With HSE06 hybrid DFT, we obtain for Al on Zn's site in MgZn2Te3 (Cc) (site 4a at 0.0 0.42 -0.0) a (+/−) defect level above the top of the valence band of 2.31 eV and a (+/−) defect level below the bottom of the conduction band of 0.27 eV.
With HSE06 hybrid DFT, we obtain for Al on Zn's site in Zn2TaN3 (Cmc21) a (+/0) defect level above the top of the valence band of 3.16 eV, a (+/0) defect level below the bottom of the conduction band of 0.33 eV, a (0/−) defect level above the top of the valence band of 3.32 eV and a (0/−) defect level below the bottom of the conduction band of 0.17 eV.
With r²SCAN with HSE06 band edges, we obtain for an aluminum atom occupying a beryllium lattice site (Al(Be)) in wurtzite-derived beryllium silicon nitride (remark: further charges may be stable) a (+/−) defect level above the top of the valence band of 5.67 eV and a (+/−) defect level below the bottom of the conduction band of 0.83 eV.
With HSE06 hybrid DFT, we obtain for a fluorine atom occupying an oxygen lattice site (F(O)) in orthorhombic barium carbonate (Pnma, no. 62) (crystallographic site 8d, x/a = 0.08, y/b = 0.04, z/c = 0.82) a (+/0) defect level above the top of the valence band of 3.62 eV, a (+/0) defect level below the bottom of the conduction band of 2.65 eV, a (0/−) defect level above the top of the valence band of 3.65 eV and a (0/−) defect level below the bottom of the conduction band of 2.62 eV.
With HSE06 hybrid DFT, we obtain for a beryllium atom occupying a boron lattice site (Be(B)) in tetragonal Ca2SiB2O7 (P-421m, no. 113) a (0/−) defect level above the top of the valence band of 1.43 eV and a (0/−) defect level below the bottom of the conduction band of 6.30 eV.
Calculations on interstitial H in Ag2CdSiSe4 (I-42m) with r²SCAN+rVV10 with HSE06 band edges yield a (+/−) defect level above the top of the valence band of 0.99 eV and a (+/−) defect level below the bottom of the conduction band of 0.41 eV.
Calculations on an antimony atom occupying a tin lattice site (Sb(Sn)) in trigonal CBTS (BaCu2SnS4) (P3121, no. 152) with r²SCAN with HSE06 band edges yield a (+/0) defect level above the top of the valence band of 0.89 eV, a (+/0) defect level below the bottom of the conduction band of 0.72 eV, a (0/−) defect level above the top of the valence band of 0.99 eV and a (0/−) defect level below the bottom of the conduction band of 0.61 eV.
Calculations on F on Te's site in CuHg2AlTe4 (Pmn21) (site 2a at 0 0.14 0.65) with r²SCAN+rVV10 with HSE06 band edges yield a (+/−) defect level above the top of the valence band of 0.39 eV and a (+/−) defect level below the bottom of the conduction band of 0.62 eV.
Calculations on F on S's site in GeS2 (I-42d) with DD-RSH-CAM yield a (+/0) defect level above the top of the valence band of 2.24 eV, a (+/0) defect level below the bottom of the conduction band of 2.18 eV, a (0/−) defect level above the top of the valence band of 2.46 eV and a (0/−) defect level below the bottom of the conduction band of 1.97 eV.
With HSE06 hybrid DFT, we obtain for Hf on Bi's site in BiF5 (I4/m) a (+/0) defect level above the top of the valence band of 1.11 eV, a (+/0) defect level below the bottom of the conduction band of 3.00 eV, a (0/−) defect level above the top of the valence band of 2.71 eV and a (0/−) defect level below the bottom of the conduction band of 1.40 eV.
Calculations on Y vacancy in Y4Hf3O12 (P-1) (site 2i at 0.11 0.13 0.4) with HSE06 hybrid DFT yield a (+/0) defect level above the top of the valence band of 1.11 eV and a (+/0) defect level below the bottom of the conduction band of 5.00 eV.
With r²SCAN with HSE06 band edges, we obtain for a cerium atom occupying a strontium lattice site (Ce(Sr)) in triclinic WSrON2 (P1, no. 1) (position 1a, x/a = 0.74, y/b = 0.77, z/c = 0.75) (remark: further charges may be stable) a (2+/+) defect level above the top of the valence band of 0.95 eV and a (2+/+) defect level below the bottom of the conduction band of 0.46 eV.
Calculations on a missing barium atom (v(Ba)) in rhombohedral Sc4Ba3O9 (R-3m, no. 166) (6c site (0, 0, 0.42)) with r²SCAN with HSE06 band edges yield a (−/2−) defect level above the top of the valence band of 0.69 eV and a (−/2−) defect level below the bottom of the conduction band of 4.26 eV.
With r²SCAN+rVV10 with HSE06 band edges, we obtain for interstitial H in Sb2AsS2 (C2/m) a (+/0) defect level above the top of the valence band of 0.64 eV and a (+/0) defect level below the bottom of the conduction band of 0.00 eV.
With r²SCAN with HSE06 band edges, we obtain for a germanium atom occupying an arsenic lattice site (Ge(As)) in hexagonal Ga2CaAs2 (P63/mmc, no. 194) a (0/−) defect level above the top of the valence band of 0.01 eV and a (0/−) defect level below the bottom of the conduction band of 0.47 eV.
With r2SCAN meta-GGA, we obtain for the magnesium–arsenic complex (Mg(Ga)–As(Ga)) in zinc-blende gallium arsenide a (+/0) defect level above the top of the valence band of 0.45 eV and a (0/−) defect level above the top of the valence band of 0.84 eV.
Calculations on a magnesium atom occupying an yttrium lattice site (Mg(Y)) in scheelite-type yttrium orthovanadate (I41/a, no. 88) with HSE06 hybrid DFT (remark: further charges may be stable) yield a (+/0) defect level above the top of the valence band of 0.01 eV, a (+/0) defect level below the bottom of the conduction band of 4.39 eV, a (0/−) defect level above the top of the valence band of 0.69 eV and a (0/−) defect level below the bottom of the conduction band of 3.71 eV.
With DD-RSH-CAM, we obtain for a silicon antisite on the carbon site (Si(C)) in 3C-silicon carbide (F-43m, no. 216) (remark: further charges may be stable) a (+/0) defect level above the top of the valence band of 0.53 eV and a (+/0) defect level below the bottom of the conduction band of 1.92 eV.
Calculations on a missing tellurium atom (v(Te)) in monoclinic ordered AgGaTe0.5Se1.5 (C2, no. 5) with HSE06 hybrid DFT yield a (2+/0) defect level above the top of the valence band of 0.54 eV, a (2+/0) defect level below the bottom of the conduction band of 0.82 eV, a (0/−) defect level above the top of the valence band of 0.97 eV, a (0/−) defect level below the bottom of the conduction band of 0.40 eV, a (−/2−) defect level above the top of the valence band of 1.22 eV and a (−/2−) defect level below the bottom of the conduction band of 0.14 eV.
With r²SCAN with HSE06 band edges, we obtain for a holmium atom occupying a barium lattice site (Ho(Ba)) in rhombohedral Ba7ZrB6O18 (R-3, no. 148) (position 3a, x/a = 0, y/b = 0, z/c = 0) (remark: further charges may be stable; 4f levels left out) a (+/0) defect level above the top of the valence band of 4.47 eV and a (+/0) defect level below the bottom of the conduction band of 1.27 eV.
Calculations on a missing selenium atom (v(Se)) in tetragonal ordered MgTe0.5Se0.5 (I-42d, no. 122) with HSE06 hybrid DFT yield a (2+/0) defect level above the top of the valence band of 1.62 eV, a (2+/0) defect level below the bottom of the conduction band of 1.65 eV, a (0/−) defect level above the top of the valence band of 3.10 eV and a (0/−) defect level below the bottom of the conduction band of 0.17 eV.
With r2SCAN meta-GGA, we obtain for the fluorine–fluorine complex (F(O)–F(O)) in m-zirconia a (2+/+) defect level above the top of the valence band of 4.00 eV.
Calculations on a missing sodium atom (v(Na)) in monoclinic InTm2Na3Se6 (C2/m, no. 12) (Wyckoff position 4g (0, 0.33, 0)) with r²SCAN+rVV10 with HSE06 band edges (remark: further charges may be stable; 4f levels left out) yield a (0/−) defect level above the top of the valence band of 0.26 eV and a (0/−) defect level below the bottom of the conduction band of 1.94 eV.
Calculations on interstitial H in TlSbP2Se6 (P21) with r²SCAN+rVV10 with HSE06 band edges (remark: further charges may be stable) yield a (+/−) defect level above the top of the valence band of 1.00 eV and a (+/−) defect level below the bottom of the conduction band of 1.08 eV.
Calculations on a tantalum antisite on the lithium site (Ta(Li)) in beta-lithium orthotantalate (C2/c, no. 15) (site (0.04, 0.1, 0.13), multiplicity 8, Wyckoff letter f) with r²SCAN with HSE06 band edges (remark: further charges may be stable) yield a (4+/2+) defect level above the top of the valence band of 3.95 eV, a (4+/2+) defect level below the bottom of the conduction band of 2.26 eV, a (2+/+) defect level above the top of the valence band of 4.42 eV, a (2+/+) defect level below the bottom of the conduction band of 1.79 eV, a (+/0) defect level above the top of the valence band of 4.61 eV and a (+/0) defect level below the bottom of the conduction band of 1.60 eV.
Calculations on a missing oxygen atom (v(O)) in orthorhombic Mg2OSe (Pmmn, no. 59) with HSE06 hybrid DFT (remark: further charges may be stable) yield a (2+/+) defect level above the top of the valence band of 1.13 eV, a (2+/+) defect level below the bottom of the conduction band of 2.44 eV, a (+/0) defect level above the top of the valence band of 1.72 eV and a (+/0) defect level below the bottom of the conduction band of 1.85 eV.
With r²SCAN with HSE06 band edges, we obtain for a missing copper atom (v(Cu)) in rhombohedral CuGeAsS (R3m, no. 160) a (0/−) defect level above the top of the valence band of 0.07 eV and a (0/−) defect level below the bottom of the conduction band of 0.32 eV.
Calculations on a tellurium self-interstitial (Te(i)) in orthorhombic Ca2SrTe3 (Immm, no. 71) with HSE06 hybrid DFT yield a (+/0) defect level above the top of the valence band of 0.03 eV and a (+/0) defect level below the bottom of the conduction band of 2.30 eV.
Calculations on the titanium–strontium complex (Ti(Hf)–Sr(Hf)) in monoclinic ordered Hf0.5Zr0.5O2 (Pc, no. 7) (atomically ordered alloy) with PBE0 (remark: the host may rearrange around Sr_Hf–Ti_Hf(0)) yield a (0/2−) defect level above the top of the valence band of 1.76 eV.
Calculations on a fluorine atom occupying an oxygen lattice site (F(O)) in CdI2-type nickel dioxide with r²SCAN+rVV10 with HSE06 band edges (remark: further charges may be stable) yield a (+/0) defect level above the top of the valence band of 1.48 eV and a (+/0) defect level below the bottom of the conduction band of 1.01 eV.
Calculations on an aluminum atom occupying a beryllium lattice site (Al(Be)) in SiS2-type beryllium iodide with r²SCAN+rVV10 with HSE06 band edges yield a (+/0) defect level above the top of the valence band of 2.93 eV, a (+/0) defect level below the bottom of the conduction band of 1.85 eV, a (0/−) defect level above the top of the valence band of 3.15 eV and a (0/−) defect level below the bottom of the conduction band of 1.63 eV.
With r²SCAN with HSE06 band edges, we obtain for interstitial hydrogen (H(i)) in orthorhombic strontium hafnate (Pnma, no. 62) a (+/−) defect level above the top of the valence band of 4.15 eV and a (+/−) defect level below the bottom of the conduction band of 1.71 eV.